DFT results

DFT (r2SCAN) predicts that BaPd$_3$P (P4/nmm, No. 129) has an enthalpy of formation of -0.81 eV per atom.